1. InAl3As4 (space group P-43m), Y on Al's site, an ordered alloy, with the pure elements as reservoirs: HSE06 hybrid DFT (remark: a hybrid suits this metal reservoir poorly; not checked against measurements) defect formation energy at mid-gap -0.46 eV, ground-state defect charge for EF − EV = Eg/2 0.00 e, formation energy in the 0 charge state with the Fermi level at the valence band maximum -0.46 eV
2. monoclinic ScAl₇N₈ (space group Cm), Gd-on-Sc substitution (Gd_{Sc}), an ordered alloy, with the pure elements as reservoirs: HSE06 hybrid DFT (remark: a hybrid suits this metal reservoir poorly; the guest's 4f shell is frozen; not checked against measurements) defect formation energy at mid-gap 2.12 eV, ground-state defect charge for EF − EV = Eg/2 0.00 e, formation energy in the +1 charge state with the Fermi level at the valence band maximum 1.54 eV, formation energy in the 0 charge state with the Fermi level at the valence band maximum 2.12 eV
3. monoclinic GaAl₇N₈ (space group Cm), Re-on-Ga substitution (Re_{Ga}), an ordered alloy, with the pure elements as reservoirs: rev-vdW-DF2 with HSE06 band edges (remark: not checked against measurements) defect formation energy at mid-gap 4.72 eV, ground-state defect charge for EF − EV = Eg/2 1 e
4. galena (PbS), Ir-on-Pb substitution (Ir_{Pb}), with the pure elements as reservoirs: rev-vdW-DF2 with HSE06 band edges (remark: not checked against measurements) defect formation energy at mid-gap 2.33 eV, ground-state defect charge for EF − EV = Eg/2 1 e
5. orthorhombic PbZrO₃, S-on-O substitution (S_{O}), on the 4f site with 2 Zr neighbours at a mean 2.05 Å, with the pure elements as reservoirs: r2SCAN with HSE06 band edges (remark: a lower state may be missing; not checked against measurements) defect formation energy at mid-gap 3.22 eV, ground-state defect charge for EF − EV = Eg/2 0.00 e
6. alpha-As2Te3 (space group C2/m), Cd on As's site, on the 4i site with 6 Te neighbours at a mean 2.87 Å, with the pure elements as reservoirs: rev-vdW-DF2 with HSE06 band edges (remark: not checked against measurements) defect formation energy at mid-gap -0.28 eV, ground-state defect charge for EF − EV = Eg/2 -1 e
7. cubic Al₄Sb₃As (space group P-43m), W-on-Al substitution (W_{Al}), an ordered alloy, with the pure elements as reservoirs: HSE06 hybrid DFT (remark: a hybrid suits this metal reservoir poorly; not checked against measurements) defect formation energy at mid-gap 4.04 eV, ground-state defect charge for EF − EV = Eg/2 0.00 e, formation energy in the +1 charge state with the Fermi level at the valence band maximum 3.40 eV, formation energy in the 0 charge state with the Fermi level at the valence band maximum 4.04 eV
8. tetragonal MgZnSe₂ (space group P-4m2), Bi-on-Mg substitution (Bi_{Mg}), an ordered alloy, with the pure elements as reservoirs: r2SCAN+rVV10 with HSE06 band edges (remark: not checked against measurements) defect formation energy at mid-gap 3.22 eV, ground-state defect charge for EF − EV = Eg/2 1 e